## Pd4AuIn (C2/m), at 9 GPa
PBEsol+DMFT results
maximum long-time d-shell magnetic moment in the paramagnetic phase: 0.018 μB
max. instantaneous d moment: 0.659 μB
m*/m_band: 1.040

## orthorhombic WRuCoNi (#47)
PBEsol+DMFT results
maximum long-time d-shell magnetic moment in the paramagnetic phase: 0.416 μB
max. instantaneous d moment: 1.504 μB
m*/m_band: 1.572

## rhombohedral Ta2CoIr3 (#166)
PBEsol+DMFT results
maximum long-time d-shell magnetic moment in the paramagnetic phase: 0.424 μB
max. instantaneous d moment: 1.518 μB
m*/m_band: 1.201

## Cu2FeI4 (I-42m)
PBEsol+DMFT results
maximum long-time d-shell magnetic moment in the paramagnetic phase: 3.898 μB
max. instantaneous d moment: 3.913 μB

## NiAg7 (Fm-3m)
PBEsol+DMFT results
maximum long-time d-shell magnetic moment in the paramagnetic phase: 0.457 μB
max. instantaneous d moment: 0.987 μB
m*/m_band: 1.787

## rhombohedral Pd5Sn (#155)
PBEsol+DMFT results
maximum long-time d-shell magnetic moment in the paramagnetic phase: 0.025 μB
max. instantaneous d moment: 0.668 μB
m*/m_band: 1.063

## Na2Rh (Fm-3m), at 4 GPa
PBEsol+DMFT results
maximum long-time d-shell magnetic moment in the paramagnetic phase: 0.482 μB
max. instantaneous d moment: 0.942 μB
m*/m_band: 2.122

## HfW2NbSi4 (Pmm2)
PBEsol+DMFT results
maximum long-time d-shell magnetic moment in the paramagnetic phase: 0.089 μB
max. instantaneous d moment: 1.719 μB
m*/m_band: 1.027

## tetragonal RuGa3 (#136)
PBEsol+DMFT results
maximum long-time d-shell magnetic moment in the paramagnetic phase: 0.000 μB
max. instantaneous d moment: 1.429 μB

## CoCuPd8 (Cmmm), at 9 GPa
PBEsol+DMFT results
maximum long-time d-shell magnetic moment in the paramagnetic phase: 1.908 μB
max. instantaneous d moment: 2.020 μB

## trigonal SrFeIrSe6 (#149)
PBEsol+DMFT results
maximum long-time d-shell magnetic moment in the paramagnetic phase: 0.966 μB
max. instantaneous d moment: 1.924 μB
m*/m_band: 1.667

## tetragonal MgNbRh2 (#123)
PBEsol+DMFT results
maximum long-time d-shell magnetic moment in the paramagnetic phase: 0.165 μB
max. instantaneous d moment: 1.724 μB
m*/m_band: 1.143